Simulation summary

La₃Au₈Al₃ [P1̄, triclinic], neutral V(Au) (site 1 of 4), 28-atom cell by SOGGA -> electronic density of states near the Fermi level (within about 0.4 eV) 0.550 states/eV per atom
PtInF₆ [C2/m, monoclinic] by r2SCAN+D3(BJ) -> a-axis lattice constant 5.329 Å, lattice constant b 8.177 Å, length of lattice vector c 5.296 Å, D_calc 6.298 g/cm³, nearest-neighbor distance averaged over all atoms 2.006 Å, average distance from Pt to its 6 nearest neighbors 2.059 Å
ZrPd₂Si₂ [I4/mmm, tetragonal] by r2SCAN -> electronic density of states near the Fermi level (within about 0.4 eV) 0.480 states/eV per atom
MgScPd₄Sn₂ [R3̄m, rhombohedral], (112̄0) slab, 11.4 Å film by r2SCAN -> nearest-neighbor distance averaged over all atoms 2.732 Å, height difference between the highest and lowest nuclei in the film 9.382 Å, min. internuclear distance 2.664 Å
YAgIn₅ [P4/mmm, tetragonal], Cd(In) (12-fold site), 1 in 20 by HSE06 -> substitution energy -0.09 eV
Sc₃HfAl₈ [R3m, rhombohedral], Y(Sc) (next to 12 Al, 1 Hf and 3 Sc), 1 in 12 by PBEsol -> electronic density of states near the Fermi level (within about 0.4 eV) 0.500 states/eV per atom
alpha-YSF [P4/nmm, tetragonal], (100) slab, 14.9 Å film by HSE06 -> nearest-neighbor distance averaged over all atoms 2.495 Å, height difference between the highest and lowest nuclei in the film 14.98 Å, min. internuclear distance 2.199 Å
TaNbMo₂ [Cmm2, orthorhombic], (010) slab, 9.2 Å film by BEEF-vdW -> electronic density of states near the Fermi level (within about 0.2 eV) 0.883 states/eV per atom
Pd2AuGa2 [P4/mbm], Zn substituting for Au, 1 in 6 by PBEsol -> substitution energy 0.10 eV
SrNi2Si2 [I4/mmm], (101) surface, 7.5 Å film by r2SCAN -> electronic density of states near the Fermi level (within about 0.2 eV) 0.490 states/eV per atom
CaCuBi [P6₃mc, hexagonal], (101̄0) slab, 15.9 Å film by HSE06 (remark: doubtful) -> theoretical lowest direct bandgap 0.225 eV
Ti₂IrRh₉ [P4/mmm, tetragonal], neutral V(Ti), 48-atom cell by r2SCAN -> average nearest-neighbor outward relaxation at the defect site -0.015 Å, largest displacement magnitude among host-lattice atoms 0.078 Å
Ca₄AuSnN₂ [Amm2, orthorhombic], (010) slab, 8.7 Å film by PBEsol -> vacuum work function 3.08 eV
VW₃Rh₈ [C2/m, monoclinic] by PBEsol+DMFT -> maximum long-time d-shell magnetic moment in the paramagnetic phase 0.241 μ_B, largest instantaneous d-shell magnetic moment 1.824 μ_B, QP mass enhancement 1.125
MgNiO₃ [R3̄, rhombohedral], (0001) slab, 4.5 Å film by HSE06 -> theoretical electronic band gap 3.36 eV
benitoite-type BaSi₄O₉, Rh(Si) (4-fold site), 1 in 8 by LDA -> net spin magnetization integrated over the cell 1 μ_B, largest atomic spin magnetic moment 0.511 μ_B